(110)-oriented Hf3Zn2 surface in P4/mmm, 9.1-Å-thick slab
functional: HSE06
remark: doubtful: it includes the strain energy of another functional's geometry
E_surf: 1.88 J/m²

AgAu3Hg4Se3S in P1
functional: PET-MAD-S 1.6 (machine-learned potential)
bulk modulus K: 31 GPa